gas-phase dissociative electron attachment e⁻ + GaF3(OMe2) → GaF3⁻ + Me2O
functional: B2GP-PLYP-D3(BJ)//ωB97X-D3(BJ)
remark: not checked against measurements
thermochemical threshold energy at 0 K: -0.46 eV

RuHF2⁺ + H + 2e⁻ channel in electron ionization of gaseous RuH2F2
functional: CCSD(T)//ωB97X-D3(BJ)
remark: not checked against measurements
thermochemical threshold energy at 0 K: 13.06 eV

TeZn, Cu substituting for Zn
functional: r²SCAN+rVV10 with HSE06 band edges
remark: this method missed its lab check
highest stable charge: 0.00 e
lowest stable charge: -1 e

Cl-terminated Si(001)-(2×1) under −1.5% biaxial strain, reaction SiH4(g) + Cl* → H* + SiH3Cl(g) (exchange with a surface group; the two bonds swap partners) at a surface Si atom, 2.29 nm² cell
functional: r²SCAN+rVV10
remark: not checked against measurements; includes a rearrangement after desorption
desorption energy of the gaseous product: -0.20 eV